When tetragonal Mg5AuIn4 in P4/mmm is calculated with r2SCAN meta-GGA, the colour parameter L* is 93, the CIELAB red-green coordinate a* is 2, the CIELAB b* is 3 and the metric chroma C*_ab is 3.